First-principles data

With RPBE//rev-vdW-DF2, we obtain for N$_{2}$H$_{4}$ adsorbed on F-precovered Ir(111) with 7.8 F atoms per nm² (cell cross-section 1.03 nm^2) (remark: the same calculation in rev-vdW-DF2 missed its lab check on clean surfaces) an adsorption energy E$_{ads}$ (negative = bound) of -2.65 eV and a change in adsorption energy relative to the clean surface (positive = weaker binding) of -1.91 eV.
With LDA, we obtain for Ti-alloyed polar Pca2₁ HfO$_{2}$ with Ti on 25% of cation sites (zero stress, single Hf$_{24}$Ti$_{8}$O$_{64}$ SQS, single domain, axis 1 ∥ long axis, axis 3 ∥ P (fluorite reference)) (remark: not checked against measurements) a C11 of 376 GPa, a C22 of 405 GPa, a C33 of 394 GPa, a C23 of 132 GPa, a C13 of 108 GPa and a C12 of 143 GPa.
Calculations on the reaction Al(CH3)3Cl* → Al(CH3)3* + Cl* on Al-terminated RuAl(100) with RPBE//rev-vdW-DF2 (remark: this method puts whole depositions too far uphill; an adsorbate has partly split) yield a reaction energy relative to isolated adsorbed species, without coadsorbate interactions of -0.31 eV.
Calculations on Rh on Zr's site in monoclinic ZrO2 (space group P21/c) (net spin 1 μB at charge -2 and 0 μB at charge -3) with DD-r²SCAN (remark: one charge is never the lowest (negative U); such values missed their lab check) yield a vertical emission energy for radiative electron capture at charge state -2 of 0.59 eV and a Franck-Condon photoionization energy for electron release from charge -3 of 2.44 eV.
With r2SCAN, we obtain for bulk GaAs (F-43m) in which 3.12% of the gallium sites are occupied by magnesium (impurity density 6.9×10²⁰ cm⁻³) (neutral dopants in a periodic supercell, undoped r2SCAN lattice parameters, without SOC) (remark: not checked against measurements) an E$_{V}$ − E$_{F}$ (undoped host with the same number of holes in jellium) of 0.224 eV.
Calculations on the reaction Al(CH3)2Cl2* → Al(CH3)2Cl* + Cl* on Al/Ni-terminated NiAl(110) with rev-vdW-DF2 (remark: this method missed its lab check) yield an energy barrier for the surface reaction from the adsorbed initial state of 0.34 eV.
With RPBE ΔSCF on r²SCAN+rVV10 geometries, we obtain for an O atom (bonded to H and S) of intact adsorbed MeSO3H on clean Cu(111) (surface coverage 1.14 nm⁻²) (remark: its lab check passed, but had no case like this) an O 1s core-electron binding energy (CEBE) from E$_{F}$ on a scale anchored to one measured line of 533.16 eV.
Calculations on an O atom (neighbours Ga at 1.87 Å (which has 4 O), Zn at 2.07 Å (5 O), Zn at 2.10 Å (4 O), In at 2.36 Å (5 O); 3.22 Å from the defect) at an O vacancy holding two H (charge 0; as two H on metals; the missing O was bonded to 3 In and 1 Ga; nearest metals Ga at 1.9 Å, In at 2.3 Å, In at 2.6 Å, In at 2.6 Å and Ga at 3.3 Å) in a-InGaZnO (In:Ga:Zn = 2:1:2) with LAK on r²SCAN geometries (remark: such values missed their lab check; a learned potential made the glass) yield a ¹⁷O quadrupole coupling C_Q (eQV_zz/h) of 3.15 MHz and an EFG asymmetry parameter η of 0.58.
Calculations on gaseous NI3⁻ (doublet, anion of: nitrogen triiodide) with ωB97X-D3(BJ) yield a mode 1 harmonic frequency (6 modes sorted low to high) of 20 1/cm, a mode 2 harmonic frequency (6 modes sorted low to high) of 49 1/cm, a mode 3 harmonic frequency (6 modes sorted low to high) of 120 1/cm, a mode 4 harmonic frequency (6 modes sorted low to high) of 290 1/cm, a mode 5 harmonic frequency (6 modes sorted low to high) of 328 1/cm and a mode 6 harmonic frequency (6 modes sorted low to high) of 364 1/cm.
With r²SCAN with half a core hole, we obtain for an O atom (of a hydroxyl; neighbours Ga at 1.87 Å (which has 4 O), In at 2.21 Å (6 O), Zn at 2.30 Å (5 O); H at 0.977 Å; 0.98 Å from the defect) at interstitial H (charge +1; as a hydroxyl; nearest metals Ga at 2.4 Å, Zn at 2.7 Å, In at 2.7 Å, Ga at 2.8 Å and In at 3.0 Å) in a-InGaZnO (In:Ga:Zn = 1:2:1) (remark: such values missed their lab check; a learned potential made the glass) a change in oxygen K-edge X-ray absorption onset energy from that of the same atom without the defect of 2.52 eV and a shift of the intensity-weighted mean energy of the O K-edge absorption vs. the same atom with the defect absent of 1.31 eV.
Calculations on SrTiO$_{3}$ (perovskite, 8 f.u. cell, 4 Ca in place of Sr) (one quasi-random cell, (001) film clamped to the lattice of SrVO3, space group Pm, pseudocubic axes a ≤ b, single domain at 0 K and fixed strain) with r²SCAN+rVV10 with PBEsol's Born charges and ε∞ (remark: this method missed its lab check; the perovskite cell's tilts and polarity may come from its cation order; for one orientation of the dopants; the field probably drives it into or near another form; the cell is polar, so this may be a frozen ferroelectric's response; omits the quantum motion that keeps real SrTiO3 non-polar) yield an effective dielectric constant perpendicular to the film plane over a ±1 MV/cm field range of 75.0, an induced out-of-plane polarisation at a field of 1 MV/cm, in the stiffer sense of 4.63 μC cm⁻² and a volumetric energy storage density (ESD) at 1 MV/cm across the film thickness in the stiffer bias polarity of 2.20 J/cm³.
With CCSD(T)//PBE0-D3(BJ), we obtain for the gas-phase reaction GaMe3 + H2S → GaMe2(SH) + CH4 (remark: not checked against measurements; the barrier from the reactants' complex may be much higher) an enthalpy of activation at 298 K (one step, relative to separated reactants) of 50.9 kJ/mol.